First-principles data

r2SCAN+rVV10 predicts that AgGaSi2P4 [I-4] has a shear elastic modulus of 53 GPa and an elastic modulus (E) of 134 GPa.
DFT (r2SCAN) gives Nb3W2S10 [P-3m1] a formation energy per atom of -1.03 eV/atom.
DFT (r2SCAN) gives MgCu4Sn [F-43m] a spin polarization of the current (negative for minority spin) of 0.00 %, a min. plasma freq. over all directions of 4.27 eV, an intraband plasma frequency maximised over crystal directions of 4.27 eV, a ρλ of 23.3 10⁻¹⁶ Ω m², a best-axis resistivity scaling figure of merit ρ_0 × λ of 23.3 10⁻¹⁶ Ω m² and a resistivity–mean free path product along the least favorable axis of 23.3 10⁻¹⁶ Ω m².
r2SCAN+U predicts that Bi2FeInO6 [Pc] has a calculated density of 8.53 g/cc and a ΔE vs. competing phases of 41 meV atom⁻¹.
DFT (r2SCAN) predicts that Rb2TiMo3O12 [C2] has a magnetic moment per atom of 0.00 μ_B/atom.
hybrid DFT (HSE06) predicts that KMn2FeO6 [C2/m] (temperature: 300) has a four-phonon scattering fraction for heat-carrying phonons at room temperature (BTE, HSE06) of 13.6 % and a κ-weighted median phonon MFP (HSE06, BTE, 300 K) of 21.0 nm.
DFT (r2SCAN) gives HfZr2Pd [Cmcm] an Allen-Dynes logarithmic average frequency ω_ln calculated with the r2SCAN functional of 11.5 meV, an intrinsic London penetration depth calculated with r²SCAN of 106 nm, a clean-limit coherence length (r2SCAN) of 40 nm, a superconducting gap variation over the Fermi surface (r2SCAN) of 78 % and a λ⟨ω²⟩ (r2SCAN) of 157 meV².
DFT (r2SCAN) predicts that the (110) face of Ca4LaBi3O [P4/mmm] has an E_surf of 0.66 J m⁻².
DFT (r2SCAN) predicts that the (10-11) surface of Zr2CN [P63/mmc] has an E_surf of 2.17 J m⁻².
hybrid DFT (HSE06) predicts that BiThNSe2 [P4/nmm] has a calculated smallest valence-to-conduction band separation at the same k-point of 1.04 eV, a calculated density of 8.15 g/cc and a ΔE vs. competing phases of 17 meV atom⁻¹.
hybrid DFT (HSE06) gives MgZrN2 [P3m1] a calculated VBM–CBM gap of 3.33 eV.
DFT (r2SCAN) gives the (10-2) face of Gd2Fe3Ni7 [P2/m] an E_surf of 2.04 J m⁻².
r2SCAN, Reuss's bound at 300 K gives Li3Ag2F4 [P-3m1] a bulk modulus in the Reuss approximation at room temperature from the r2SCAN meta-GGA of 72.2 GPa.
r2SCAN+rVV10 gives CdAl2SnN4 [Pmn21] a formation energy per atom of -0.77 eV/atom.
Boltzmann equation in r2SCAN predicts that Be2SiO4 [Pc] (temperature: 300, grain: 20) has a direction-averaged lattice contribution to the thermal conductivity at room temperature from Boltzmann transport theory at the r2SCAN level of 78.78 W/mK, a lowest principal lattice thermal conductivity at room temperature from the phonon Boltzmann equation with r2SCAN force constants of 62.14 W/mK, a lattice thermal conductivity anisotropy ratio κ_max/κ_min at room temperature (BTE, r2SCAN) of 1.54, a mean ratio of phonon line width to phonon frequency at room temperature (DFT-BTE, r2SCAN) of 0.33 %, an off-diagonal share of the lattice thermal conductivity at room temperature from r2SCAN Boltzmann transport of 0.23 % and an average lattice thermal conductivity at room temperature for a grain size of 20 nm (r2SCAN) of 14.1 W/mK.
DFT (r2SCAN) gives the (11-20) face of TlLaSn3Se5 [R3m] an E_surf of 0.40 J m⁻².